r²SCAN+rVV10 gives a (010) slab of Pd3Sb2 (Ibam, #72) (film 16.3 angstroms in thickness) a theoretical energy band gap of 0.00 eV.
HSE06 predicts that the (101) surface of Sc3Pt2In (P4/mmm) (9.4 Å film) (remark: doubtful: it includes the strain energy of another functional's geometry) has a surface energy σ of 1.54 J m⁻².
HSE12 predicts that a (110) slab of V2Pt (I4/mmm, #139) (film 9.3 angstroms in thickness) has a theoretical energy band gap of 0.00 eV.
PET-OMat-S (machine-learned potential) predicts that SrVZnF6 (P312, #149) has an incompressibility of 65 GPa.
PET-OMat-S (machine-learned potential) predicts that NiAu4Cu2 (I4/mmm, #139) has an incompressibility of 130 GPa.
r²SCAN+rVV10 predicts that a neutral Co vacancy (next to 9 Co and 5 Fe) in FeCo3 (P4/nmm) (32-atom cell, Fe-rich) has a ΔE_f of 1.93 eV.
r²SCAN+SOC gives Zr substituting for W in β-WB (Cmcm) (1 in 14) (remark: doubtful: it includes the strain energy of another functional's geometry) a substitution energy E_sub of -1.14 eV.
r2SCAN predicts that a (100) slab of Li4CuNCl2 (Immm, #71) (film 7.2 angstroms in thickness) has a valence band maximum below the vacuum level of 3.39 eV.